Simulation summary

## CCHC(O)CHC adsorbed on the Ru (0001) facet
rev-vdW-DF2 results
nearest surface Ru distance from adsorbate C: 2.02 Å
nearest surface Ru distance from adsorbate O: 2.18 Å
longest C-C bond length in the adsorbate: 1.48 Å
C–H bond length in the adsorbate: 1.09 Å
C–O bond length in the adsorbate: 1.31 Å